(100)-oriented GeSi2C2Sn surface (space group I-4m2, #119), 7.0 Å thick film / PBE / vacuum work function: 4.54 eV
(10-11)-oriented CaZn2As2 surface (space group P-3m1, #164), 12.9 Å thick film / r2SCAN+rVV10 / EA: 3.86 eV
Nb2VSnO8 (space group Imm2, #44) / r2SCAN / D_calc: 5.736 g/cm3 / ⟨dNN⟩: 1.991 Å / length of lattice vector a: 6.703 Å / unit-cell edge length b: 6.710 Å / cell length c: 6.224 Å / mean nearest-neighbour (NN) distance of tin for a coordination number of 6: 2.072 Å
Ge3Si2C (space group Imm2, #44), bismuth dopant on a germanium site (next to 2 C), 6.67% Bi doping / r2SCAN / electronic density of states near the Fermi level (within about 0.4 eV): 0.106 states/eV per atom
Co3RuSi8 (space group Pm-3m, #221) / MACE-MPA-0 (machine-learned potential) / G_VRH: 33.55 GPa / isotropic Young's modulus in the Voigt–Reuss–Hill (VRH) scheme: 94.65 GPa / maximum phonon frequency at Γ (simulation cell): 388.9 1/cm
LiAgReI6 (space group R3) / r2SCAN / total magnetic moment per atom: 0.33 μB per atom
(11-20)-oriented δ-WN surface, 5.7 Å thick film / r2SCAN (remark: doubtful: it includes the strain energy of another functional's geometry) / surface energy: 1.82 J m⁻²
MgCdZnTe3 (space group P3m1, #156), boron dopant on a zinc site, 1 of 4 replaced / r2SCAN / length of lattice vector a: 4.480 Å / cell length c: 10.97 Å / mean dopant-site bond length (CN = 4): 2.446 Å / relative change in mean atomic volume: -2.226 %
GeSi3 (space group Pmn21) / r2SCAN / calculated band-gap energy: 0.61 eV
SiSn (space group P3m1, #156), neutral tin vacancy (next to 4 Sn), supercell size: 24 atoms, chemical potential limit: Si-rich / LDA / formation energy: 1.00 eV
CsCl-type LiAg (space group Pm-3m), (110) surface, 8.9 Å film / PBEsol / calculated band-gap energy: 0.00 eV
(110)-oriented cubic CdTe surface, 4.7 Å thick film / PBE / EA: 3.48 eV [lab value: CdTe (zinc blende, F-43m): electron affinity 4.28 eV (300 K)]
Al2PAs (space group Cm) / PBE / formation energy: -0.56 eV atom⁻¹
ScSbSeTe2 (space group R3m, #160) / LDA (remark: doubtful: it includes the strain energy of another functional's geometry) / formation energy: -0.80 eV atom⁻¹
RbNaLi2O2 (space group Pmn21, #31) / PET-MAD-S 1.6 (machine-learned potential) / average volume per atom: 15.6 Å³ per atom
3R-MoSe2 (space group R3m), sheet, 2 layers / PBE+D3(BJ) / cleaving energy: 0.58 J m⁻²